Calculated properties

HfSSe (Se-Hf-S from the top) on GaSe in the AbbA AcB stacking, bottom-up stacking notation, uppercase anions, strained into a commensurate 1×1 cell | rev-vdW-DF2 (remark: not checked against measurements; sensitive to the choice of valence shells) | stacking energy relative to AbbA BaC 57.41 meV per unit cell | interlayer distance between facing atomic planes 3.662 Å
bilayer of PtSSe (Se-Pt-S from the bottom) on GaS with its upper layer shifted 5/6 of the cell's long diagonal from AbbA AcB stacking, stacking written bottom first, anion sites capitalized, strained to a common cell, AbbA BaC stacking sits at 1/3 | r2SCAN+rVV10 (remark: not checked against measurements) | stacking energy relative to AbbA BaC 43.57 meV per unit cell | interlayer distance between facing atomic planes 3.586 Å | potential step (top vacuum minus bottom vacuum) -802.4 mV